DFT results

the reactant complex of the gas-phase ligand exchange MoBr4 + SiH2Cl2 → MoHBr3 + SiHBrCl2, triplet; PBE0-D3(BJ)//ωB97X-D3(BJ) (remark: not checked against measurements); ΔH(298 K) relative to separated reactants -10.2 kJ/mol
In_i point defect near the interface of a-HfO2 on a-In3GaZn2O8, d = 0.5 Å into a-HfO2 (interface 1), coordination 5 O for charge +3 and 5 O + 1 Zn for charge +1; DFT (r2SCAN) (remark: one site in one model; includes a wider rearrangement of the stack; the defect moves or rebonds away from this site; not converged with the cell's size; the same calculation in HSE06 missed its lab check); effective correlation energy U for defect charge q = +2 -1.59 eV
Ru2Al3 (I4/mmm), carbon diffusing interstitially, least favorable direction for diffusion, contained in the (001) plane; r2SCAN + harmonic transition-state theory (remark: not checked against measurements); log₁₀ D (D in m²/s) at 100 °C -32.2; log₁₀ D (D in m²/s) at 400 °C -20.6; log₁₀ D (D in m²/s) at 800 °C -15.1; diffusion activation energy Q (from the slope of the Arrhenius plot at 400 °C) 1.94 eV; log₁₀ of the diffusivity prefactor in m²/s at 400 °C -6.0
the gas-phase ligand exchange TaHF4 + AlH3 → TaH2F3 + AlH2F; collision-limit rate theory on ωB97M-V//ωB97X-D3(BJ) (remark: not checked against measurements; no saddle was found, and the real rate may be far lower; the pair may be trapped as a complex); decadic logarithm of an upper limit on the reaction rate constant in cm³ per molecule per second at 100 °C in the high-pressure limit -9.4; decadic logarithm of an upper limit on the reaction rate constant in cm³ per molecule per second at 200 °C in the high-pressure limit -9.4; decadic logarithm of an upper limit on the reaction rate constant in cm³ per molecule per second at 300 °C in the high-pressure limit -9.3; decadic logarithm of an upper limit on the reaction rate constant in cm³ per molecule per second at 400 °C in the high-pressure limit -9.3